In4Ga4Al4P11N [Fmm2] by PET-OMat-S (machine-learned potential) -> enthalpy of formation -0.4 eV atom⁻¹
FeCo3Ni8 [P-31m] by PET-OMat-S (machine-learned potential) -> enthalpy of formation 0.0 eV atom⁻¹
GaAl6N7 [Imm2] by r2SCAN meta-GGA -> enthalpy of formation -1.5 eV atom⁻¹
ZrTiTaGe2 [Cmmm] by PET-OMat-S (machine-learned potential) -> enthalpy of formation -0.6 eV atom⁻¹
Pd8AgGa2 [C2/m] by PET-OMAD-S (machine-learned potential) -> enthalpy of formation -0.4 eV atom⁻¹
LaBrI2 [P21/m] by SOGGA (remark: doubtful: it includes the strain energy of another functional's geometry) -> enthalpy of formation -1.9 eV atom⁻¹
Al5GaSe6 [Cm] by PET-OMAD-S+D3(BJ) (machine-learned potential) -> enthalpy of formation -0.6 eV atom⁻¹
SnZn2HgS4 [P-42m] by rev-vdW-DF2 -> enthalpy of formation -0.5 eV atom⁻¹